Simulation summary

DFT (r2SCAN) run on monoclinic HfO2 [P2_1/c, monoclinic], tungsten interstitial (W_i), charge +2, atom: W with 7 O at 2.05 to 2.32 Å and 3 Hf at 2.55 to 2.83 Å, part of the defect finished: ground-state q_Bader(W) = 1.59 e
DFT (r2SCAN) run on cubic Nb [Im-3m, cubic], vacancy-mediated tungsten diffusion, Nb-site substitutional–vacancy pair, vacancy also on the Nb site finished: tungsten Bader net charge in the minimum-energy state = -1.10 e, magnetic moment of W in the lowest-energy state = 0.0 Bohr magnetons, defect relaxation volume in the ground state = -10.3 Å³, closest W-Nb contact in the lowest-energy structure = 2.79 angstrom
DFT (r2SCAN) run on tungstenite (S2W) [P6_3/mmc, hexagonal], carbon-vacancy pair (C_S–V_W), 2H polytype, at the measured lattice, charge 0, atom: W with 5 S at 2.26 to 2.39 Å, 2.5 Å from the defect finished: ground-state q_Bader(W) = 1.28 e, change in W Bader charge relative to the perfect crystal = -0.10 e
DFT (r2SCAN) run on cubic AlRu [Pm-3m, cubic], vacancy-mediated tungsten diffusion, Al-site substitutional–vacancy pair, vacancy also on the Al site finished: Bader charge on W at the saddle point = 0.89 e, m_W at the TS = 0.0 Bohr magnetons, saddle-point relaxation volume = 3.8 Å³, shortest W–Ru separation in the transition-state geometry = 2.34 angstrom